First-principles data

[optB88-vdW] B2 MoW (remark: doubtful: it includes the strain energy of another functional's geometry): relative energy vs. the Cmm2 polymorph = -8 meV atom⁻¹
[PET-OMAD-S (machine-learned potential)] MoRe (Cmmm): relative energy vs. the Cmm2 polymorph = -20.30 meV atom⁻¹